Computed values

Q: What does r2SCAN ΔSCF on r2SCAN+rVV10 geometries give for a C atom (bonded to 2 H, O and C; one of 5 alike) of gaseous pentaethoxoniobium (Nb(OEt)5) (isolated molecule) (remark: its lab check passed, but lacked some of these elements)?
A: The C 1s binding energy (referenced to the vacuum level, calibrated to one measured line) is 291.63 eV, the C 1s CLS relative to C coordinated to 4 H in an isolated CH4 molecule is 0.79 eV, the initial-state term of ΔE_B(C 1s) relative to C attached to 4 H in CH4 gas is 1.80 eV and the final-state relaxation contribution to the C 1s chemical shift from carbon bonded to 4 hydrogen atoms in the free CH4 molecule is -1.01 eV.

Q: What does DFT-r2SCAN give for La_Hf in the Pt(111)/m-HfO2(010)/Pt(111) stack (2.3 Å off the electrode's outermost plane at interface 1, site: 7 O, 9.4×10¹³ per cm²) (remark: one site in one model; includes another atom's leaving its site)?
A: The number of electrons the electrode gains from the defect, from Bader analysis is -0.53, the shortest interatomic distance from the La atom to a bonded neighbor, O is 2.29 Å and the Bader charge of the La atom is 2.04 e.

Q: What does ωB97M-V/SMD//B3LYP-D4 give for the first intermediate in the cleavage of the In–Sb bond of the InSb cluster model InCl2(H2O)-SbH2 by H3PO4 in aqueous solution (3 further explicit waters, etchant at 1 mol/L, a path on which the metal first binds the new group; at this point: with the bond whole and a new group other than water on the metal)?
A: The In–Sb(leaving group) Wiberg bond index is 0.99, the intrinsic atomic orbital partial charge on the central indium atom is 0.92 e and the partial charge on the leaving antimony from intrinsic atomic orbital analysis is 0.17 e.

Q: What does r2SCAN on PBEsol geometries give for randomly placed O atoms on N sites in TaN (Fm-3m) (5.8 per 100 lattice sites, or 12% of the N sites) (remark: the perfect host distorts too; many defects may have changed form on relaxing; a cell changed shape, which a film might not allow; not fully relaxed)?
A: The N(E_F) is 0.28 states/(eV atom).

Q: What does DFT-r2SCAN give for Pt at an interstitial site in α-quartz silica (spin-polarized, total moment 1 μB at charge state -1 and 0 μB at charge state -2, not the lowest-energy structure but a metastable one at charge state -2) (remark: one charge is never the lowest (negative U); such values missed their lab check)?
A: The reorganization energy in charge state -1, from the optimized geometry of charge state -2 is 1.23 eV, the Huang–Rhys factor in charge state -1, starting from the geometry of charge state -2 is 55, the ħω_eff, charge state q = -1, along the -1/-2 configuration coordinate is 17 meV, the reorganization energy in charge state -2, from the optimized geometry of charge state -1 is 1.82 eV, the Huang–Rhys factor in charge state -2, starting from the geometry of charge state -1 is 64 and the ħω_eff, charge state q = -2, along the -1/-2 configuration coordinate is 24 meV.

Q: What does optB88-vdW//rev-vdW-DF2 give for the reaction Ti(NH2)(Cp)* → Ti(NH2)* + (Cp)* on N/Ti-terminated TiN(100) (remark: this method puts whole depositions too far uphill)?
A: The ΔE_rxn (species adsorbed separately) is 1.95 eV.

Task: estimate the r2SCAN+rVV10 result for a shorted capacitor of wurtzite AlN (0001) between NbO2-ended SrNbO3(001) electrodes (8 cation planes thick, cubic perovskite SrNbO3 strained to fit the film, abrupt single-domain model, planes counted from the interface that the polarization points away from) (remark: not checked against measurements; the electrode is strained by up to 5.7%; an electrode reconstructed).
Answer: layer-projected DOS at the Fermi energy, cation layer 7 0.0017 per eV per cation and layer-projected DOS at the Fermi energy, cation layer 8 0.0091 per eV per cation

Q: What does r2SCAN-D4/SMD//B3LYP-D4 give for Si–Si bond scission by HF2⁻ in water for the silicon model cluster SiHF2–SiH3 (3 additional explicit water molecules, 1 M etchant, associative mechanism) (remark: this method missed its lab check)?
A: The G(Int3) − G(separated reactants) at 25 °C (Int3: bond cleaved, new group on the centre) is 15.4 kJ mol⁻¹ and the free energy of the product complex with respect to the isolated reactants at 25 °C is -140.3 kJ mol⁻¹.

Task: estimate the DFT-HSE06 result for an O vacancy with added Cl near the interface of amorphous SiO2 on amorphous InGaZnO4 (2.2 Å into the amorphous InGaZnO4 from interface 1) (remark: one site in one model; not checked against measurements).
Answer: binding energy of Cl relative to a free Cl atom (positive if bound), charge state +1 before and after binding 4.40 eV and energy released on binding a free Cl atom, with the Fermi level at the conduction-band minimum of amorphous InGaZnO4 3.65 eV

Task: estimate the ωB97M-V//ωB97X-D3(BJ) result for gaseous Sc(OMe) (name: methoxoscandium).
Answer: ground-state spin multiplicity (2S + 1) 1

Task: estimate the binary-encounter-Bethe (BEB) theory on Hartree-Fock orbitals with an ωB97M-V threshold result for gaseous MoF5(SMe) (name: pentafluoro(methanethiolato)molybdenum) (remark: not checked against measurements; Hartree-Fock's electronic state may differ from DFT's).
Answer: maximum of the total ionization cross section σ_ion(E) for electron collisions 13.2 Å² and electron energy at which the ionization cross section peaks 104 eV

Q: What does r2SCAN on r2SCAN+rVV10 geometries give for an F atom (bonded to Si; one of 2 alike) of intact adsorbed SiF2 on clean NiAl(110) surface (coverage = 1.08/nm2)?
A: The ground-state partial charge on F from Bader analysis is -0.86 e, the final-state partial charge on F from Bader analysis, including the charge of the core hole is -0.08 e and the Bader electrons gained by the adsorbate upon core-hole creation (overestimates the charge transfer) is 0.83.